Calculated properties

Task: estimate the r²SCAN+D3(BJ) result for TeSe2 (R-3m, no. 166) ((0001) biaxial strain, ε∥ = +3%, ε⊥ = 0).
Answer: average nearest-neighbor distance 2.842 angstrom, distance from tellurium to the closest atom in its first coordination shell 2.842 angstrom and distance from tellurium to the furthest atom in its first coordination sphere 2.842 angstrom

Q: What does r2SCAN give for NaAuCdSiS2Se2 (P1, no. 1) (using the NaAgCdSiS2Se2 cell parameters)?
A: The average nearest-neighbor distance is 2.322 angstrom and the avg. NN distance at the Au site (4 neighbors) is 2.741 angstrom.

Q: What does PBEsol give for alpha-AgGaO2 (R-3m) (+4.5% shear strain between [1-100] and [11-20])?
A: The average nearest-neighbor distance is 1.999 angstrom, the distance from silver to the closest atom in its first coordination shell is 2.084 angstrom and the distance from silver to the furthest atom in its first coordination sphere is 2.084 angstrom.

Q: What does r2SCAN give for Cs2KAt3 (P-3m1, no. 164) (using the Rb2KAt3 cell parameters)?
A: The average nearest-neighbor distance is 3.699 angstrom and the avg. NN distance at the Cs site (6 neighbors) is 3.829 angstrom.

Task: estimate the r2SCAN result for SrNb2Au2 (I4/mmm, no. 139).
Answer: average nearest-neighbor distance 2.901 angstrom, lattice constant a 3.964 angstrom, unit-cell edge length c 14.09 angstrom and avg. NN distance at the Au site (5 neighbors) 2.875 angstrom

Q: What does r2SCAN give for NaScAg2Cl6 (R3, no. 146) ((0001) biaxial strain, ε∥ = +1.5%, ε⊥ = 0)?
A: The average nearest-neighbor distance is 2.571 angstrom, the distance from silver to the closest atom in its first coordination shell is 2.655 angstrom and the distance from silver to the furthest atom in its first coordination sphere is 2.991 angstrom.

Q: What does r2SCAN give for CuGePS (R3m) (+1.12% shear strain between [1-100] and [11-20])?
A: The average nearest-neighbor distance is 2.215 angstrom, the distance from copper to the closest atom in its first coordination shell is 2.220 angstrom and the distance from copper to the furthest atom in its first coordination sphere is 2.284 angstrom.

Q: What does HSE06 give for PbS2 (I4/mcm, no. 140) (uniaxial [100] strain of +3.6%, laterally clamped)?
A: The average nearest-neighbor distance is 2.418 angstrom, the distance from sulfur to the closest atom in its first coordination shell is 2.078 angstrom and the distance from sulfur to the furthest atom in its first coordination sphere is 2.078 angstrom.

Task: estimate the r2SCAN result for half-Heusler CoNbSb (using the CoZnSb cell parameters).
Answer: average nearest-neighbor distance 2.531 angstrom and avg. NN distance at the Nb site (4 neighbors) 2.531 angstrom

Q: What does r2SCAN give for half-Heusler ZrRuTe (uniaxial [111] strain of +2.4%, laterally clamped)?
A: The average nearest-neighbor distance is 2.735 angstrom, the distance from ruthenium to the closest atom in its first coordination shell is 2.733 angstrom and the distance from ruthenium to the furthest atom in its first coordination sphere is 2.789 angstrom.

Q: What does r2SCAN give for In2Ga4AsP3Sb2 (C2, no. 5) (using the In2Al4AsP3Sb2 cell parameters)?
A: The average nearest-neighbor distance is 2.481 angstrom and the avg. NN distance at the Ga site (4 neighbors) is 2.483 angstrom.

Q: What does r²SCAN+D3(BJ) give for HfSn2S3Se3 (R3, no. 146) (using the TiSn2S3Se3 cell parameters)?
A: The average nearest-neighbor distance is 2.572 angstrom and the avg. NN distance at the Hf site (3 neighbors) is 2.500 angstrom.